First-principles data

CoSbTe2 [Immm] by r2SCAN+rVV10 → magnetic moment per atom 0.25 μ_B/atom
Al2TeO6 [P-31m] by HSE06 hybrid DFT → magnetic moment per atom 0.00 μ_B/atom